DFT results

At the r2SCAN level, LaRhSe (space group P3m1) shows an occupation n_5d per La atom of 2.0, a centre of gravity of the occupied La 5d states with respect to the Fermi energy of -3.10 eV, an occupation n_4f per La atom of 0.2, a centre of gravity of the occupied La 4f states with respect to the Fermi energy of -1.87 eV, an occupation n_4d per Rh atom of 8.4 and a centre of gravity of the occupied Rh 4d states with respect to the Fermi energy of -2.12 eV.
At the r2SCAN+rVV10 level, CrGeTe3 (space group R-3) shows an occupation n_3d per Cr atom of 4.8, a normalized first moment of the occupied Cr 3d projected density of states about the VBM of -1.99 eV, an occupation n_4s per Ge atom of 1.4, a normalized first moment of the occupied Ge 4s projected density of states about the VBM of -9.19 eV, an occupation n_4p per Ge atom of 2.5 and an occupation n_5s per Te atom of 1.8.